First-principles data

Compound	Symmetry	Functional	Result
SrMg2Ir4Si4	I-42m	r²SCAN	Ir–Si nearest-neighbor distance 2.28 Å; Mg–Ir nearest-neighbor distance 2.83 Å; Sr–Si nearest-neighbor distance 3.16 Å
La2Al3	Fdd2	r²SCAN	distance between nearest aluminum atoms 2.73 Å; La–Al nearest-neighbor distance 3.24 Å